{"formula": "AlB2-type TiB2", "case": "-1.2% biaxial strain in the (10-10) plane", "xc": "DFT (PBEsol)", "remark": "without LO-TO splitting", "highest phonon wavenumber at q = 0 (without LO–TO splitting) [cm^-1]": 930}
{"formula": "orthorhombic TiNiGe", "sg": "Pnma, orthorhombic", "case": "-1.5% biaxial strain in the (001) plane", "xc": "rev-vdW-DF2", "average volume per atom [A^3/atom]": 14}
{"formula": "M'-LuTaO4", "sg": "P2/c, monoclinic", "xc": "hybrid DFT (HSE06)", "computed band-gap energy [eV]": 5.7}
{"formula": "Pd5Ga", "sg": "P-62m", "xc": "DFT (r2SCAN)", "ρ(300 K) [μΩ·cm]": 14}
{"formula": "rhombohedral Hf2ZrCN", "sg": "R3m, rhombohedral", "xc": "DFT (PBEsol)", "remark": "doubtful: the cell is unstable against strain in DFT", "C11 [GPa]": 376.5, "C12 [GPa]": 79.29, "C13 [GPa]": 97.15, "C33 [GPa]": 351.9, "C44 [GPa]": -16.99}
{"formula": "orthorhombic CoIrGe2", "sg": "Pmn21, orthorhombic", "xc": "DFT (r2SCAN)", "mass per unit volume [g/cm3]": 11.38, "average nearest-neighbor distance [Å]": 2.401, "a [Å]": 3.481, "b lattice parameter [Å]": 5.390, "cell length c [Å]": 6.168, "average nearest-neighbor distance around Co (CN = 6) [Å]": 2.461}
{"formula": "rhombohedral Ge6SiC", "sg": "R3m, rhombohedral", "xc": "GFN1-xTB (tight binding)", "D(E) averaged from about 0.2 eV below to about 0.2 eV above EF [states/eV per atom]": 0.128}
{"formula": "orthorhombic SrYPt2", "sg": "Amm2, orthorhombic", "xc": "DFT (LDA)", "D(E) averaged from about 0.2 eV below to about 0.2 eV above EF [states/eV per atom]": 0.461, "average Fermi velocity [10⁵ m/s]": 5.028, "isotropically averaged Drude plasma energy [eV]": 3.940, "direction-averaged ρλ [10⁻¹⁶ Ω m²]": 19.15}